tetragonal Mg2TiCd (P4/mmm, #123) / PBEsol (remark: not the ground state) / lowest optical phonon at the zone centre (negative if imaginary): 139.1 cm⁻¹
trigonal CaMg5P4 (P-3m1, #164) / SevenNet-l3i5+D3(BJ) (machine-learned potential) / lowest optical phonon at the zone centre (negative if imaginary): 84.97 cm⁻¹
BaAlGaB2O7 (R3), -1.2% uniaxial strain along [11-20] / r²SCAN / lowest optical phonon at the zone centre (negative if imaginary): 14.03 cm⁻¹ / mean electronic relative permittivity: 2.487 / long-wavelength refractive index (mean over directions): 1.577
orthorhombic AcAg2BS4 (I222, #23), -3.6% axial strain in the [100] direction / r²SCAN / lowest optical phonon at the zone centre (negative if imaginary): 28.53 cm⁻¹